Computed values

KTaO3 in Pm-3m, +3.6% shear strain between [001] and [110] by PBEsol (remark: doubtful: two programs disagree under PBEsol) => lowest optical phonon frequency at Γ (imaginary shown as negative) 29.47 cm⁻¹
Ca6AgAuSn4 in I4/mmm, tetragonal by PET-OMat-S (machine-learned potential) => second-order elastic constant C44 24.11 GPa, VRH Poisson's ratio 0.307, v_L (polycrystal) 3.370 km/s, transverse acoustic velocity v_T in polycrystalline form 1.779 km/s, Debye temperature from elastic constants 196.8 K
LaPdZn2Al in Imm2, orthorhombic by MACE-MPA-0 (machine-learned potential) => bulk modulus B_0 66 GPa
Mo2NbSb in P4_2/mmc, tetragonal by PET-MAD-S 1.6 (machine-learned potential) => average volume per atom 17.1 Å3/atom
CaMgO2 in Pmmn, orthorhombic by PBEsol => lowest optical phonon frequency at Γ (imaginary shown as negative) 123.6 cm⁻¹, mean high-frequency relative permittivity 3.671, long-wavelength refractive index n_∞ averaged over polarisation directions 1.916
MnRhPtIn in F-43m, cubic by HSE06 (remark: doubtful: the cell is unstable against strain in DFT) => v_L (polycrystal) 4.412 km/s, transverse acoustic velocity v_T in polycrystalline form 2.127 km/s, Debye temperature from elastic constants 283.0 K
Al4SiGe3P4 in Cm, monoclinic by r2SCAN (remark: without LO-TO splitting) => highest phonon wavenumber at q = 0 (without LO–TO splitting) 442 cm⁻¹
TaAu in P4/nmm, tetragonal by optB88-vdW (remark: without LO-TO splitting) => highest phonon wavenumber at q = 0 (without LO–TO splitting) 177 cm⁻¹
Pb2CdS2Se in Cm, monoclinic, (001)-plane biaxial strain: +1% by LC-ωPBE+SOC => calculated E_gap 4.88 eV
Cs2La2SSe3 in P3m1, +1.5% biaxial strain in the (0001) plane, other dimensions held by r2SCAN (remark: without LO-TO splitting) => highest phonon wavenumber at q = 0 (without LO–TO splitting) 224 cm⁻¹
Mo4Pt3Ir in Cmm2, orthorhombic by r2SCAN => electron-phonon interaction constant lambda 0.364, 300 K electron mean free path 8.292 nm
TiTa2Sb in Ama2, orthorhombic by PET-OMat-S (machine-learned potential) => average volume per atom 18.5 Å3/atom
In2Al2P3As in R3m, +1.5% biaxial strain in the (0001) plane by r2SCAN => average volume per atom 24.2 Å3/atom
Sc2Ni2GeSi in P-6m2, hexagonal by HSE06 => calculated E_gap 0.00 eV
TaRuCu4 in F-43m, cubic by PBEsol => E_f -0.02 eV/atom
VMoGe4 in C2/m, monoclinic by optB88-vdW => density of states N(E) averaged over approximately E_F ± 0.2 eV 0.414 states/eV per atom